Relaxed structures from a DFT study of one HF molecule on free-standing graphene with a six-atom hole (one ring)

They can include metastable forms, forms that only their symmetry keeps from distorting, and reference structures, such as a clean host or a free molecule. Many lattices were held, and may come from another functional. Learned potentials proposed many of the starting structures, and made any amorphous part.

A sheet (66 C, 1 F and 1 H atoms), relaxed in r2SCAN+rVV10:
68
Lattice="14.7365 0 0 -7.3683 12.7622 0 0 0 14" pbc="T T F"
C 3.671 0.675 0.005
C 6.13 0.668 0.006
C 8.577 0.668 0.01
C 11.038 0.673 0.014
C 2.518 1.423 0.01
C 4.905 1.384 0.006
C 7.354 1.377 0.009
C 9.803 1.384 0.012
C 12.189 1.423 0.015
C 2.445 2.794 0.012
C 4.9 2.798 0.009
C 7.353 2.8 0.01
C 9.807 2.797 0.012
C 12.261 2.794 0.015
C -0.015 2.885 0.016
C -1.239 3.508 0.015
C 1.208 3.508 0.015
C 3.677 3.508 0.011
C 6.13 3.508 0.01
C 8.576 3.508 0.011
C 11.029 3.508 0.013
C -1.242 4.932 0.013
C 1.211 4.932 0.014
C 3.671 4.927 0.012
C 6.128 4.921 0.01
C 8.578 4.921 0.01
C 11.035 4.928 0.011
C -2.474 5.636 0.011
C -0.015 5.635 0.013
C 2.443 5.636 0.013
C 4.896 5.632 0.012
C 7.353 5.626 0.01
C 9.81 5.632 0.009
C -2.472 7.05 0.008
C 2.441 7.05 0.013
C 4.894 7.046 0.012
C 7.353 7.047 0.009
C 9.812 7.046 0.007
C -0.016 7.056 0.011
C 8.579 7.749 0.006
C -3.698 7.754 0.005
C -1.241 7.761 0.009
C 1.209 7.761 0.012
C 3.667 7.755 0.012
C 6.126 7.75 0.01
C -3.691 9.173 0.002
C -1.239 9.175 0.006
C 1.208 9.175 0.011
C 3.66 9.174 0.012
C 6.129 9.174 0.01
C 8.576 9.173 0.005
C 7.352 9.797 0.008
C -4.925 9.886 0.001
C -2.47 9.885 0.002
C -0.016 9.883 0.008
C 2.438 9.885 0.012
C 4.893 9.888 0.012
C -4.852 11.261 0.011
C -2.463 11.299 0.002
C -0.015 11.305 0.008
C 2.435 11.298 0.012
C 4.82 11.259 0.013
C -3.697 12.011 0.001
C -1.238 12.014 0.005
C 1.208 12.014 0.01
C 3.669 12.008 0.013
H -4.743 11.196 2.122
F -4.527 11.073 3.026

A sheet (66 C, 1 F and 1 H atoms), relaxed in r2SCAN+rVV10:
68
Lattice="14.7365 0 0 -7.3683 12.7622 0 0 0 14" pbc="T T F"
F 5.958 12.053 6.778
C 4.833 11.318 6.947
C 11.047 0.715 7.022
C 12.191 1.474 7.031
C 4.918 9.934 7.047
C 3.659 12.045 7.007
C 8.586 0.707 7.101
C 7.363 1.416 7.128
C 9.811 1.423 7.071
C 4.911 2.836 7.149
C 7.364 2.838 7.127
C 9.817 2.836 7.095
C 12.268 2.841 7.076
C -0.002 2.925 7.114
C -1.227 3.547 7.105
C 1.223 3.548 7.135
C 3.691 3.549 7.147
C 6.141 3.547 7.136
C 8.587 3.546 7.119
C 11.039 3.55 7.097
C -1.225 4.97 7.13
C 1.228 4.973 7.138
C 3.687 4.97 7.136
C 6.142 4.961 7.131
C 8.591 4.958 7.133
C 11.05 4.966 7.128
C -2.458 5.673 7.139
C 0.002 5.674 7.141
C 2.462 5.679 7.139
C 4.913 5.677 7.128
C 7.366 5.664 7.135
C 9.825 5.668 7.141
C 2.462 7.094 7.135
C 4.915 7.092 7.115
C 7.369 7.085 7.14
C 1.228 7.801 7.142
C 3.689 7.802 7.12
C 6.148 7.8 7.115
C 1.226 9.213 7.134
C 3.686 9.224 7.095
C 6.169 9.222 7.105
C 2.455 9.924 7.1
C -0.003 11.343 7.147
C 2.441 11.337 7.079
C 1.217 12.053 7.112
C 3.681 0.709 7.182
C 6.141 0.706 7.155
C 4.915 1.421 7.164
C 2.531 1.461 7.172
C 2.459 2.833 7.151
C -2.454 7.085 7.163
C 0.003 7.094 7.151
C 9.831 7.077 7.164
C -3.68 7.787 7.179
C -1.222 7.798 7.165
C 8.6 7.779 7.164
C -3.673 9.207 7.2
C -1.221 9.211 7.173
C 8.592 9.186 7.195
C -4.907 9.914 7.215
C -2.452 9.92 7.192
C 0.001 9.92 7.153
C 7.395 9.876 7.179
H 7.458 10.947 7.222
C -4.826 11.285 7.219
C -2.448 11.334 7.19
C -3.683 12.042 7.201
C -1.225 12.051 7.166

A sheet (66 C, 1 F and 1 H atoms), relaxed in r2SCAN+rVV10:
68
Lattice="14.7365 0 0 -7.3683 12.7622 0 0 0 14" pbc="T T F"
C 3.675 0.705 6.137
C 6.134 0.701 6.136
C 8.581 0.702 6.131
C 11.042 0.707 6.123
C 4.908 1.417 6.138
C 7.357 1.411 6.135
C 9.807 1.417 6.129
C 2.526 1.458 6.145
C 12.193 1.455 6.118
C 2.448 2.829 6.138
C 4.904 2.831 6.139
C 7.357 2.833 6.136
C 9.811 2.83 6.131
C 12.265 2.826 6.124
C -0.01 2.92 6.126
C -1.236 3.54 6.126
C 1.213 3.543 6.132
C 3.682 3.542 6.139
C 6.134 3.542 6.138
C 8.581 3.541 6.134
C 11.033 3.541 6.129
C -1.237 4.965 6.128
C 1.216 4.967 6.132
C 3.675 4.961 6.136
C 6.132 4.955 6.136
C 8.582 4.955 6.134
C 11.04 4.961 6.13
C -2.47 5.669 6.129
C -0.011 5.669 6.13
C 2.448 5.67 6.134
C 4.9 5.666 6.135
C 7.357 5.66 6.134
C 9.814 5.666 6.131
C -2.468 7.083 6.129
C -0.011 7.089 6.13
C 2.446 7.084 6.132
C 4.898 7.08 6.132
C 7.357 7.081 6.13
C 9.816 7.08 6.13
C -3.694 7.789 6.128
C -1.236 7.794 6.129
C 1.214 7.795 6.13
C 3.671 7.789 6.13
C 6.131 7.784 6.129
C 8.583 7.785 6.128
C -3.687 9.208 6.127
C -1.234 9.208 6.129
C 1.212 9.208 6.129
C 3.665 9.208 6.126
C 6.133 9.209 6.122
C 8.58 9.209 6.124
C 7.356 9.832 6.118
C -4.921 9.923 6.125
C -2.465 9.918 6.129
C -0.011 9.916 6.13
C 2.443 9.918 6.127
C 4.897 9.923 6.121
C -4.845 11.293 6.126
C -2.459 11.331 6.131
C -0.01 11.338 6.131
C 2.439 11.332 6.126
C 4.826 11.294 6.116
C -3.693 12.042 6.131
C -1.234 12.047 6.133
C 1.213 12.047 6.13
C 3.674 12.042 6.121
H 0.767 0.442 7.138
F 0.271 0.163 7.884

A sheet (66 C, 1 F and 1 H atoms), relaxed in r2SCAN+rVV10:
68
Lattice="14.7365 0 0 -7.3683 12.7622 0 0 0 14" pbc="T T F"
C 11.053 0.71 6.15
C 12.204 1.458 6.144
C 7.368 9.835 6.146
C 4.908 9.926 6.15
C 4.837 11.297 6.142
C 3.685 12.045 6.149
C 3.686 0.709 6.168
C 6.146 0.705 6.167
C 8.592 0.705 6.162
C 4.92 1.421 6.169
C 7.369 1.414 6.165
C 9.818 1.42 6.158
C 2.537 1.462 6.175
C 2.459 2.833 6.167
C 4.915 2.835 6.17
C 7.369 2.836 6.166
C 9.823 2.834 6.16
C 12.277 2.83 6.151
C 0.001 2.924 6.154
C -1.224 3.543 6.154
C 1.225 3.547 6.161
C 3.693 3.545 6.169
C 6.145 3.545 6.168
C 8.592 3.545 6.164
C 11.045 3.544 6.158
C -1.226 4.968 6.158
C 1.227 4.97 6.163
C 3.686 4.965 6.167
C 6.143 4.958 6.166
C 8.593 4.958 6.164
C 11.051 4.964 6.16
C -2.459 5.672 6.16
C 0 5.672 6.161
C 2.459 5.674 6.165
C 4.912 5.67 6.165
C 7.368 5.664 6.164
C 9.825 5.669 6.162
C -2.457 7.087 6.161
C 0 7.093 6.163
C 2.457 7.087 6.164
C 4.91 7.084 6.162
C 7.368 7.085 6.16
C 9.827 7.083 6.161
C -3.683 7.792 6.16
C -1.225 7.798 6.162
C 1.225 7.798 6.163
C 3.683 7.792 6.161
C 6.142 7.788 6.158
C 8.595 7.788 6.158
C -3.676 9.212 6.159
C -1.223 9.211 6.163
C 1.224 9.212 6.162
C 3.676 9.212 6.157
C 6.144 9.212 6.15
C 8.591 9.212 6.153
C -4.909 9.926 6.155
C -2.454 9.922 6.162
C 0 9.919 6.163
C 2.454 9.922 6.159
C -4.833 11.297 6.155
C -2.448 11.335 6.163
C 0.001 11.342 6.163
C 2.45 11.336 6.157
C -3.682 12.045 6.162
C -1.222 12.051 6.165
C 1.224 12.051 6.161
H 0.748 0.41 7.135
F 0.22 0.126 7.858
